Calculated properties

## reaction Ni(dmap)* → Ni(CH3N(CH3)CH2C(CH3)O)* + H* on Ni(111), dmap: 1-dimethylamino-2-propoxide
harmonic transition-state theory on optB88-vdW//rev-vdW-DF2 results
remark: the same calculation in rev-vdW-DF2 missed its lab check on barriers
log10 k_f(200 °C) in s⁻¹: 5.3
log10 k_f(300 °C) in s⁻¹: 6.8
log10 k_f(400 °C) in s⁻¹: 7.8
base-10 logarithm of the per-site reverse rate constant in s⁻¹ at 300 °C and unit coverages: 5.9

## TiBr₄* + H* -> TiBr₃* + HBr* step on the Al-terminated Al₃Ti(110) slab
harmonic transition-state theory on rev-vdW-DF2 results
remark: this method missed its lab check on barriers; the program warned about an electronic state; only an estimate, as no saddle converged
log10(k_f/s⁻¹) at 200 °C, per site at unit coverages: -3.1
log10(k_f/s⁻¹) at 300 °C, per site at unit coverages: -0.1
log10(k_f/s⁻¹) at 400 °C, per site at unit coverages: 2.1
base-10 logarithm of the per-site reverse rate constant in s⁻¹ at 300 °C and unit coverages: 11.8

## the reaction Al(CH3)3I* + MoO2I* → Al(CH3)2I* + MoO2(CH3)I* on Mo(110)
harmonic transition-state theory on optB88-vdW//rev-vdW-DF2 results
remark: the same calculation in rev-vdW-DF2 missed its lab check on barriers; an adsorbate has partly split; a pose with a barely broken bond is lower; a bond is so stretched that an adsorbate may be little more than its pieces; close to its periodic image, so may depend on the cell's size; the path may rise further; the barrier may be far too high, as the path may not begin at the reactant's lowest pose; only an estimate, as no saddle converged; a reactant or product has no intact minimum
log10(k_f/s⁻¹) at 200 °C, per site at unit coverages: 8.1
log10(k_f/s⁻¹) at 300 °C, per site at unit coverages: 8.8
log10(k_f/s⁻¹) at 400 °C, per site at unit coverages: 9.2

## breakup of surface-bound SiF₂I₂ into surface-bound SiFI₂ and F fragments on (021)-oriented, Si-terminated C49 TiSi₂ (crystal axes chosen so that a < c < b)
harmonic transition-state theory on rev-vdW-DF2 results
remark: this method missed its lab check on barriers; the path may rise further; only an estimate, as no saddle converged
log10 k_f(200 °C) in s⁻¹: 6.3
log10 k_f(300 °C) in s⁻¹: 7.3
log10 k_f(400 °C) in s⁻¹: 8.1
base-10 logarithm of the per-site reverse rate constant in s⁻¹ at 300 °C and unit coverages: 1.8
reactive sticking coefficient at 300 °C (log10): -6.3

## *CH₃C(CH)CH₂ → *CH₃C(CH)CH + *H over W(110)
harmonic transition-state theory on r2SCAN+rVV10//rev-vdW-DF2 results
remark: the same calculation in rev-vdW-DF2 missed its lab check on barriers
log10 k_f(200 °C) in s⁻¹: 11.3
log10 k_f(300 °C) in s⁻¹: 11.7
log10 k_f(400 °C) in s⁻¹: 12.0
base-10 logarithm of the per-site reverse rate constant in s⁻¹ at 300 °C and unit coverages: 4.9

## surface reaction CH₂CH(ads) + O(ads) → C₂H₂(ads) + OH(ads) on Co(0001)
harmonic transition-state theory on rev-vdW-DF2 results
remark: this method missed its lab check on barriers
log10(k_f/s⁻¹) at 200 °C, per site at unit coverages: 4.8
log10(k_f/s⁻¹) at 300 °C, per site at unit coverages: 6.3
log10(k_f/s⁻¹) at 400 °C, per site at unit coverages: 7.3
base-10 logarithm of the per-site reverse rate constant in s⁻¹ at 300 °C and unit coverages: 2.2

## reaction RuO4* → RuO3* + O* on Al-terminated RuAl(100) precovered with 4.7 C2H5 per nm², simulation cell of 1.07 nm² in the surface plane
harmonic transition-state theory on optB88-vdW//rev-vdW-DF2 results
remark: the same calculation in rev-vdW-DF2 missed its lab check on clean surfaces' barriers; the layer rearranges into a higher form than its reference, and a lower one may exist; only an estimate, as no saddle converged; may be too fast, as any rise to the separated fragments isn't counted
log10 k_f(200 °C) in s⁻¹: 10.9
log10 k_f(300 °C) in s⁻¹: 11.2
log10 k_f(400 °C) in s⁻¹: 11.4
log10 of the reactive uptake coefficient at 300 °C, excluding site blocking by the layer: 0.0

## elementary step SiH₃F* + * → SiH₃* + F* on Mo₅Si₃(110) with Si termination
harmonic transition-state theory on RPBE//rev-vdW-DF2 results
remark: it probably has a faster way to split
log10 k_f(200 °C) in s⁻¹: -1.4
log10 k_f(300 °C) in s⁻¹: 1.1
log10 k_f(400 °C) in s⁻¹: 2.9
base-10 logarithm of the per-site reverse rate constant in s⁻¹ at 300 °C and unit coverages: -0.2
reactive sticking coefficient at 300 °C (log10): -10.1

## SiHCH₂CHCH₂(ads) → SiCH₂CHCH₂(ads) + H(ads) on Si-terminated RhSi(011) (MnP type, axes b < a < c)
harmonic transition-state theory on r2SCAN+rVV10//rev-vdW-DF2 results
remark: the same calculation in rev-vdW-DF2 missed its lab check on barriers; the saddle has no imaginary mode on a rigid slab
log10 k_f(200 °C) in s⁻¹: 8.9
log10 k_f(300 °C) in s⁻¹: 9.7
log10 k_f(400 °C) in s⁻¹: 10.3
base-10 logarithm of the per-site reverse rate constant in s⁻¹ at 300 °C and unit coverages: 9.4

## Ru(C₂H₅)(CO)₂* dissociation into Ru(CO)₂* and C₂H₅* on Ru(101̄1)
harmonic transition-state theory on rev-vdW-DF2 results
remark: this method missed its lab check on barriers; the barrier may be far too high, as the path may not begin at the reactant's lowest pose
log10 k_f(200 °C) in s⁻¹: 8.1
log10 k_f(300 °C) in s⁻¹: 9.1
log10 k_f(400 °C) in s⁻¹: 9.8
base-10 logarithm of the per-site reverse rate constant in s⁻¹ at 300 °C and unit coverages: 6.5

## splitting of CH₃NH₂* into CH₃* and NH₂* on the Al₃Ta(110) surface with aluminum as the outermost layer
harmonic transition-state theory on r2SCAN+rVV10//rev-vdW-DF2 results
remark: the same calculation in rev-vdW-DF2 missed its lab check on barriers
log10 k_f(200 °C) in s⁻¹: -4.2
log10 k_f(300 °C) in s⁻¹: -1.0
log10 k_f(400 °C) in s⁻¹: 1.4
base-10 logarithm of the per-site reverse rate constant in s⁻¹ at 300 °C and unit coverages: -9.7
reactive sticking coefficient at 300 °C (log10): -7.7

## elementary step RuH₂(ads) + H(ads) → RuH(ads) + H₂(ads) on CsCl-type RuSi(110) with Ru/Si termination
harmonic transition-state theory on optB88-vdW//rev-vdW-DF2 results
remark: the same calculation in rev-vdW-DF2 missed its lab check on barriers; the path may rise further; only an estimate, as no saddle converged
log10(k_f/s⁻¹) at 200 °C, per site at unit coverages: 6.2
log10(k_f/s⁻¹) at 300 °C, per site at unit coverages: 7.3
log10(k_f/s⁻¹) at 400 °C, per site at unit coverages: 8.1
base-10 logarithm of the per-site reverse rate constant in s⁻¹ at 300 °C and unit coverages: 12.0